First-principles data

K<sub>3</sub>Hg<sub>11</sub> (Immm, orthorhombic), relaxed using the r2SCAN functional, a the shortest axis and c the longest
functional: DFT-r2SCAN
product ρλ of resistivity and mean free path (constant mean free path, along a): 26.0 ×10⁻¹⁶ Ω m²
product ρλ of resistivity and mean free path (constant mean free path, along b): 32.9 ×10⁻¹⁶ Ω m²
product ρλ of resistivity and mean free path (constant mean free path, along c): 30.1 ×10⁻¹⁶ Ω m²
product ρλ of resistivity and mean free path (constant mean free path, from the conductivity's mean over directions): 29.4 ×10⁻¹⁶ Ω m²

Li<sub>2</sub>Pt (P6/mmm, hexagonal), r2SCAN-relaxed structure
functional: r²SCAN + SOC
remark: the lattice has imaginary phonons at 295 K in one or more functionals
product ρλ of resistivity and mean free path (constant mean free path, along a): 30.2 ×10⁻¹⁶ Ω m²
product ρλ of resistivity and mean free path (constant mean free path, along c): 6.67 ×10⁻¹⁶ Ω m²
product ρλ of resistivity and mean free path (constant mean free path, from the conductivity's mean over directions): 13.9 ×10⁻¹⁶ Ω m²